First-principles data

Crystal & Symmetry & System & Functional & Mean electron effective mass [m_e] \\
\hline
In$_{4}$GaAlP$_{6}$ & No. 8 & uniaxially strained by +3% along [100], zero transverse strain & rVV10 & 0.07 \\